Simulation summary

crystal  case  method  remark  result
AlCl3 on Si(100)-(2×1) with each dimer atom capped by a single F  coverage 0.85 per nm², intact  HSE06-D3//r2SCAN+rVV10  not checked against measurements; at best metastable, as a reacted form is lower in r2SCAN+rVV10  adsorption energy (against half a free Al2Cl6 molecule) -0.35 eV
gas-phase reaction Mo(OMe)6 + H2O → Mo(OH)(OMe)5 + MeOH  -  CCSD(T)//PBE0-D3(BJ)  not checked against measurements  reaction enthalpy at 298 K 19.2 kJ/mol